First-principles data

[RPBE on rescaled r²SCAN geometries] cubic rhodium metal [Fm-3m], freestanding (111) thin film (t = 1.1 nm), thickness: 5 atomic layers, top-side adsorbate: ordered F at 8 atoms/nm², temperature: 300 K, transport direction: [1-21] (remark: not checked against measurements): width-normalized ballistic conductance at ΔE_F = -0.2 eV = 23.9 G₀/nm, width-normalized ballistic conductance at ΔE_F = -0.1 eV = 22.6 G₀/nm, width-normalized ballistic conductance at ΔE_F = +0.1 eV = 21.4 G₀/nm, width-normalized ballistic conductance at ΔE_F = +0.2 eV = 21.6 G₀/nm
[r2SCAN meta-GGA] hexagonal molybdenum phosphide [P-6m2], freestanding (0001) thin film (t = 1.75 nm), 11-atomic-layer slab, Mo termination on both surfaces, ordered O overlayer adsorbed on the upper one at a coverage of 5.5 atoms/nm², 300 K, current ∥ [11-20] (remark: not checked against measurements): ballistic conductance per unit width G/W = 11.2 G₀/nm, ballistic conductance per unit cross-sectional area = 0.494 ×10¹⁵ S/m², ballistic conductance per unit area relative to bulk = 0.824, CRTA conductivity divided by the bulk value at identical τ = 0.526, ballistic conductance ratio G/G_clean (same crystallographic direction) = 0.893
[PBEsol on rescaled r²SCAN geometries] cubic molybdenum [Im-3m], freestanding (100) thin film (t = 2.37 nm), [001] transport, 15 ML slab, 300 K (remark: not checked against measurements): width-normalized ballistic conductance at ΔE_F = -0.2 eV = 24.4 G₀/nm, width-normalized ballistic conductance at ΔE_F = -0.1 eV = 24.0 G₀/nm, width-normalized ballistic conductance at ΔE_F = +0.1 eV = 26.2 G₀/nm, width-normalized ballistic conductance at ΔE_F = +0.2 eV = 28.4 G₀/nm
[PBEsol on rescaled r²SCAN geometries] cubic rhodium aluminide [Pm-3m], freestanding (111) thin film (t = 0.77 nm), 9 atomic layers thick, Al-terminated top and bottom, current in the [10-1] direction at 300 K (remark: not checked against measurements): ballistic conductance per unit width G/W = 5.69 G₀/nm, ballistic conductance per unit cross-sectional area = 0.571 ×10¹⁵ S/m², ballistic conductance per unit area relative to bulk = 1.35, CRTA conductivity divided by the bulk value at identical τ = 1.24